compound & symmetry & method & energy difference ΔE with respect to the zincblende phase [meV per atom] \\
\hline
BeS & P63/mmc & PBEsol & 449.1 \\
SnGe & P6$_{3}$mc, No. 186 & PET-MAD-S 1.6 (machine-learned potential) & 10.99 \\